DFT results

[rev-vdW-DF2] CoSc2SiGe (No. 12): density of electronic states g(E) within roughly 0.4 eV on either side of the Fermi level = 0.665 states/eV per atom
[DFT (LDA)] chromium nickel boride Cr2NiB2 (No. 127), neutral boron-on-nickel antisite defect, 40-atom host supercell: density of electronic states g(E) within roughly 0.4 eV on either side of the Fermi level = 0.734 states/eV per atom
[r2SCAN+SOC] niobium molybdenum silicide Nb2MoSi2 (No. 127), neutral niobium-on-molybdenum antisite defect, 30-atom host supercell: density of electronic states g(E) within roughly 0.4 eV on either side of the Fermi level = 0.570 states/eV per atom
[DFT-r2SCAN] ordered Ga1.5Al0.5NAs (No. 156), substitutional selenium impurity at the arsenic site (next to 1 Al and 3 Ga), 1 of 8 replaced: density of electronic states g(E) within roughly 0.4 eV on either side of the Fermi level = 0.087 states/eV per atom
[DFT-PBEsol] WMoSi2 (P4mm), neutral Mo-on-W antisite, 32-atom cell: density of electronic states g(E) within roughly 0.4 eV on either side of the Fermi level = 0.328 states/eV per atom
[MS-PBEl] La5Ir2Zn5 intermetallic (No. 12): density of electronic states g(E) within roughly 0.4 eV on either side of the Fermi level = 0.828 states/eV per atom
[r2SCAN+SOC] BaMg6Ag2 intermetallic (No. 123), substitutional indium impurity at the magnesium site (site 2 of 3), 8.33% In substitution: density of electronic states g(E) within roughly 0.4 eV on either side of the Fermi level = 0.463 states/eV per atom
[DFT-r2SCAN] double perovskite WFeLaNaO6, substitutional calcium impurity at the lanthanum site, 1 of 4 replaced: density of electronic states g(E) within roughly 0.4 eV on either side of the Fermi level = 0.153 states/eV per atom, spin polarisation near the Fermi level = -100 %, M_tot per cell = 17 μ_B, maximum atom-resolved spin moment = 3.744 μ_B
[DFT-r2SCAN] zirconium copper arsenide Zr2CuAs4 (No. 115), neutral arsenic-on-zirconium antisite defect, 28-atom host supercell: density of electronic states g(E) within roughly 0.4 eV on either side of the Fermi level = 0.245 states/eV per atom
[DFT-r2SCAN] BaCuO2 (P4/mmm): density of electronic states g(E) within roughly 0.4 eV on either side of the Fermi level = 0.201 states/eV per atom, polycrystalline shear modulus in the Voigt-Reuss-Hill approximation = 61.61 GPa, polycrystalline Young's modulus (Hill) = 156.1 GPa, elastic constant C11 = 204.5 GPa, elastic constant C12 = 100.4 GPa, elastic constant C13 = 57.06 GPa
[DFT-PBEsol] Ni4Y2GeSb3 (No. 21), substitutional manganese impurity at the nickel site (site 2 of 3), 1 of 12 replaced: density of electronic states g(E) within roughly 0.4 eV on either side of the Fermi level = 0.503 states/eV per atom, spin polarisation near the Fermi level = -8.28 %, M_tot per cell = 2.994 μ_B, maximum atom-resolved spin moment = 2.868 μ_B
[optB86b-vdW] Mg2Pd3Sn2 intermetallic (No. 160), substitutional silver impurity at the palladium site (site 2 of 3), 1 of 12 replaced: density of electronic states g(E) within roughly 0.4 eV on either side of the Fermi level = 0.380 states/eV per atom
[DFT-r2SCAN] SrPdAuGa2 intermetallic (No. 67), substitutional cadmium impurity at the palladium site, 1 of 6 replaced: density of electronic states g(E) within roughly 0.4 eV on either side of the Fermi level = 0.465 states/eV per atom
[DFT (LDA)] AuTi4SiN2 (No. 187), substitutional indium impurity at the silicon site, 1 of 4 replaced: density of electronic states g(E) within roughly 0.4 eV on either side of the Fermi level = 0.505 states/eV per atom
[r2SCAN+D3(BJ)-ATM] titanium tantalum oxide TiTaO4 (No. 13): density of electronic states g(E) within roughly 0.4 eV on either side of the Fermi level = 0.279 states/eV per atom, spin polarisation near the Fermi level = 93.99 %, maximum atom-resolved spin moment = 0.710 μ_B
[DFT-PBEsol] Pt2CaGeSi (No. 129), neutral platinum-on-silicon antisite defect, 30-atom host supercell: density of electronic states g(E) within roughly 0.4 eV on either side of the Fermi level = 0.474 states/eV per atom
[DFT-HSE06] Co7NiCu4 intermetallic (No. 156), substitutional palladium impurity at the cobalt site (site 4 of 7), 4.76% Pd substitution (remark: doubtful: the cell isn't fully relaxed): density of electronic states g(E) within roughly 0.4 eV on either side of the Fermi level = 0.322 states/eV per atom, spin polarisation near the Fermi level = -29.58 %, M_tot per cell = 41.9 μ_B, maximum atom-resolved spin moment = 2.229 μ_B
[optB88-vdW] gold gallium telluride Au2GaTe3 (No. 9), substitutional iodine impurity at the tellurium site (site 3 of 3), 1 of 18 replaced: density of electronic states g(E) within roughly 0.4 eV on either side of the Fermi level = 0.373 states/eV per atom
[rev-vdW-DF2] WAl5 intermetallic (No. 182), substitutional lutetium impurity at the tungsten site, 1 of 8 replaced: density of electronic states g(E) within roughly 0.4 eV on either side of the Fermi level = 0.254 states/eV per atom
[DFT-r2SCAN] Ti2CGe MAX phase, neutral titanium vacancy, 32-atom host supercell: density of electronic states g(E) within roughly 0.4 eV on either side of the Fermi level = 0.352 states/eV per atom
[revTPSS] CrSb3SeS7 (R3m): density of electronic states g(E) within roughly 0.4 eV on either side of the Fermi level = 0.295 states/eV per atom, spin polarisation near the Fermi level = -5.21 %, maximum atom-resolved spin moment = 2.488 μ_B
[HSEsol] TaNb6Ru7 intermetallic (No. 2), substitutional hafnium impurity at the niobium site (8-fold site), 1 of 12 replaced: density of electronic states g(E) within roughly 0.4 eV on either side of the Fermi level = 0.273 states/eV per atom
[rev-vdW-DF2] PtAu2Cu3 intermetallic (No. 12), neutral copper vacancy (next to 6 Au, 4 Cu and 2 Pt), 36-atom host supercell: density of electronic states g(E) within roughly 0.4 eV on either side of the Fermi level = 0.335 states/eV per atom
[MS0] SrPt2GaAl (I-4m2), Au substituting for Pt, 1 in 10: density of electronic states g(E) within roughly 0.4 eV on either side of the Fermi level = 0.447 states/eV per atom
[OFR2] calcium palladium antimonide Ca2Pd6Sb3 (No. 189): density of electronic states g(E) within roughly 0.4 eV on either side of the Fermi level = 0.387 states/eV per atom
[vdW-DF2] LaNiSiN (P4/nmm), neutral Si-on-Ni antisite, 32-atom cell: density of electronic states g(E) within roughly 0.4 eV on either side of the Fermi level = 0.367 states/eV per atom
[optB88-vdW] GeBiTe3 (No. 11), substitutional silicon impurity at the bismuth site, 12.5% Si substitution: density of electronic states g(E) within roughly 0.4 eV on either side of the Fermi level = 0.605 states/eV per atom
[MS0] BiAu2Pt2Ba2AsSb2 (No. 6): density of electronic states g(E) within roughly 0.4 eV on either side of the Fermi level = 0.329 states/eV per atom, ΔE_mix vs. P21/m BaPtAuBiSb and P21/m BaPtAuAsSb = 8.524 meV/atom
[DFT-PBEsol] Ca6Zn5Sn intermetallic (No. 71), neutral zinc vacancy (site 2 of 3), 24-atom host supercell: density of electronic states g(E) within roughly 0.4 eV on either side of the Fermi level = 0.573 states/eV per atom
[DFT (LDA)] Zr2Zn3 intermetallic (No. 127), neutral zinc vacancy (9-fold site), 30-atom host supercell: density of electronic states g(E) within roughly 0.4 eV on either side of the Fermi level = 0.616 states/eV per atom
[vdW-DF-cx] palladium platinum fluoride PdPt2F9 (No. 150) (remark: doubtful: it relaxed to a cell whose proportions differ from the given one's by over 8%): density of electronic states g(E) within roughly 0.4 eV on either side of the Fermi level = 0.505 states/eV per atom
[DFT-r2SCAN] Pt12Pd3Ga intermetallic (No. 123), neutral platinum vacancy (site 2 of 5), 32-atom host supercell: density of electronic states g(E) within roughly 0.4 eV on either side of the Fermi level = 1.179 states/eV per atom